Computed values

Within HSE06 on r²SCAN geometries, an O atom (bonded to 3 In and 1 Zn; 2.65 Å from the defect) at an O vacancy holding one H (charge +1; as H on metal; the missing O was bonded to 2 In and 2 Zn; nearest metals In at 2.2 Å, Zn at 2.3 Å, Zn at 3.2 Å, In at 3.3 Å and Ga at 3.5 Å) in low-density a-InGaZnO4 (ρ = 5.24 g/cm³) (remark: such values missed their lab check; a learned potential made the glass; includes a lasting rearrangement of the glass; the sign means little, as η is near 1) is found to have a quadrupole coupling C_Q of ¹⁷O of 2.05 MHz. The complex formed by an oxygen antisite on the nitrogen site and a nitrogen vacancy in sinoite (disilicon dinitride oxide) (charge +1, spin 1/2, about C1 symmetry, nucleus: O with 2 Si at 1.62 to 1.65 Å, 3.94 Å from the atom with the most spin) was studied in HSE06 (remark: this charge is never the stable one), where its principal ¹⁷O hyperfine value (smallest in size) equals -26.9 MHz, its principal ¹⁷O hyperfine value (middle in size) equals -27.4 MHz, its principal ¹⁷O hyperfine value (largest in size) equals -35.7 MHz and its core-polarization part of the isotropic ¹⁷O hyperfine coupling equals 1.50 MHz. interstitial O in a non-crystalline In-Ga-Zn mixed oxide (In:Ga:Zn = 5:1:6 by moles of metal) (peroxo site, q = 0 geometry: d(O–Ga) = 1.88 Å, d(O–Zn) = 1.98 Å, d(O′–Zn) = 1.98 and 2.01 Å) was studied in r²SCAN (remark: a learned potential made the glass; not checked against measurements, and a related check on crystals missed; the RPA puts such levels lower in energy; one site in one model; includes a lasting rearrangement of the glass), where its transition level below conduction band (0/-2) equals 0.55 eV. Within TASK, Cd2Lu (P6/mmm, No. 191) (remark: not checked against measurements; the lattice has imaginary phonons at 295 K in one or more functionals) is found to have a product ρλ of resistivity and mean free path (constant mean free path, along a) of 13.1 ×10⁻¹⁶ Ω m², a product ρλ of resistivity and mean free path (constant mean free path, along c) of 7.88 ×10⁻¹⁶ Ω m² and a product ρλ of resistivity and mean free path (constant mean free path, averaged over directions) of 10.7 ×10⁻¹⁶ Ω m². The reaction C2H2(g) → C2H2* (addition to dangling bonds; one C atom bonds to each site) at the two atoms of one dimer (bare Si and bare Si) on otherwise H-covered 3C-SiC(001)-2×1 (A = 1.52 nm² per surface cell) was studied in rev-vdW-DF2//r²SCAN+rVV10 (remark: r2SCAN+rVV10 missed its lab check on barriers; a barrierless path may exist; its electronic state is in doubt; the saddle may be that of another motion), where its activation barrier (from the adsorbed state) equals 0.00 eV, its transition-state energy (relative to the separated reactants) equals -0.94 eV and its reverse barrier equals 2.35 eV. the reaction H2* + F* → HF* + H* on Mo/N-terminated β-Mo2N(001) was studied in harmonic transition-state theory on r²SCAN+rVV10//rev-vdW-DF2 (remark: the same calculation in rev-vdW-DF2 missed its lab check on barriers), where its log10 of the forward rate constant in s⁻¹ (200 °C, per site at unit coverages) equals -0.2, its log10 of the forward rate constant in s⁻¹ (300 °C, per site at unit coverages) equals 2.3, its log10 of the forward rate constant in s⁻¹ (400 °C, per site at unit coverages) equals 4.1 and its log10 of the backward rate constant in s⁻¹ (300 °C, per site at unit coverages) equals 11.9. Within HSE06 + Boltzmann transport with a constant mean free path, D022 tantalum trialuminide (DFT-r2SCAN optimised crystal structure) (remark: the same calculation in r2SCAN missed its lab check; the mean Hall coefficient's sign depends on the scattering that is assumed) is found to have an ordinary weak-field Hall coefficient at 295 K (negative if electron-like) (field along a) of -6.65 ×10⁻¹⁰ m³/C, an ordinary weak-field Hall coefficient at 295 K (negative if electron-like) (field along c) of 57.7 ×10⁻¹⁰ m³/C and an ordinary weak-field Hall coefficient at 295 K (negative if electron-like) (averaged over directions) of 14.8 ×10⁻¹⁰ m³/C. The band of the antisymmetric C-H stretch of CH3 bonded to N (the higher in wavenumber of 2 such; 3 modes per cell) at the reacting site after the step O-H* + Hf(NMe2)4 → O-Hf(NMe2)3* + HNMe2 on 2×1-reconstructed (100) face of germanium with each row consisting of identically oriented OH–Ge–Ge–H dimers (in-plane cell area of 1.3 nm²) was studied in r²SCAN+rVV10 (remark: the product may have lower forms), where its harmonic wavenumber (intensity-weighted mean) equals 3076 cm-1, its anharmonic wavenumber (Morse estimate) equals 2942 cm-1 and its harmonic wavenumber with D in place of H equals 2276 cm-1. Within ωB97M-V//ωB97X-D3(BJ), the gas-phase dissociative electron attachment e⁻ + Zr(OMe)4(NH3) → Zr(OMe)4⁻ + NH3 (remark: not checked against measurements) is found to have a thermochemical threshold energy at 0 K of 1.07 eV. Within r²SCAN, nitrogen interstitial impurity at the Σ3 (111)[1-10] symmetric tilt grain boundary of CsCl-type IrAl (one impurity atom per 0.62 nm²) (remark: not checked against measurements; the fracture surfaces are metastable) is found to have a Rice-Wang change in the work of separation per solute atom (negative if embrittling) (solute at its most stable site on either fracture surface) of -0.39 eV, a change in the work of separation per area (solute at its most stable site on either fracture surface) of -0.10 J/m² and a free-surface segregation energy from an interstitial site in bulk IrAl (negative if bound) (solute at its most stable site on either fracture surface) of -2.91 eV. the gas-phase dissociation TaCl4(OPh) → TaCl4 + OPh was studied in r²SCAN-D4//ωB97X-D3(BJ) (remark: not checked against measurements), where its bond dissociation energy at 0 K equals 3.28 eV. Within PBEsol, scandium digermanide (ScGe2) (Cmcm, No. 63) (remark: not checked against measurements) is found to have a squared Drude plasma energy (along a) of 29.0 eV², a squared Drude plasma energy (along b) of 21.5 eV² and a squared Drude plasma energy (along c) of 42.0 eV². Within r²SCAN+rVV10, a surface Si atom (bonded to 3 Co and 3 Si, and to Cl of the adsorbate; 0.1 Å below the adsorbate-free surface's top heavy atom) beside reacted SiMeCl3 (split into CH3Cl2Si (on Co and Si) and Cl (on Co and Si)) on Si-terminated bare CoSi2(111) surface (outermost trilayer Si-Co-Si) (adsorbate coverage of 0.91 per nm²) (remark: other products may be lower) is found to have a shortest bond length Si-Co of 2.21 Å, a longest bond length Si-Co of 2.33 Å, a shortest bond length Si-Si of 2.53 Å, a longest bond length Si-Si of 2.58 Å and a bond length Si-Cl (to the adsorbate) of 2.17 Å. Within ωB97X-D3(BJ), gaseous NiF(dmap) (name: (1-dimethylamino-2-propoxo)fluoronickel) is found to have a zero-point energy of 4.797 eV. Within CCSD(T)//ωB97X-D3(BJ), the gas-phase electron–InH2I collision process yielding the InH2⁺ fragment ion, a neutral I atom and 2 free electrons (remark: not checked against measurements) is found to have a thermochemical threshold energy at 0 K of 9.71 eV. The complex formed by silicon-site aluminum and nitrogen-site carbon in β-trisilicon tetranitride (P6_3/m, No. 176) (charge +1, spin 1/2, on the N site with 3 Si at a mean 1.73 Å, about C1 symmetry, nucleus: Si with 4 N at 1.67 to 1.96 Å, 2.86 Å from the atom with the most spin) was studied in HSE06 (remark: the isotropic part lacks core polarization), where its isotropic ²⁹Si hyperfine coupling a equals -29.0 MHz and its axial ²⁹Si hyperfine coupling b (A∥ = a + 2b) equals -3.70 MHz.